Calculated properties

DFT (r2SCAN) predicts that FeAu3Al6 (P3m1) has a volume of 16.4 Å³/atom.
DFT (r2SCAN) predicts that Ba2MnIF5 (No. 12) has a mass per unit volume of 4.87 g/cm3, an energy above the lowest-energy combination of other phases of 67 meV per atom and an atomisation energy per atom of 4.80 eV atom⁻¹.